Within HSE06 + SOC, hole carriers in laurionite-type BaOHCl is found to have a S at carrier concentration 1e+18 cm⁻³ and T = 600 K of 774 μV/K, a S at carrier concentration 1e+19 cm⁻³ and T = 600 K of 576 μV/K, a S at carrier concentration 1e+20 cm⁻³ and T = 600 K of 378 μV/K and a S at carrier concentration 1e+21 cm⁻³ and T = 600 K of 185 μV/K.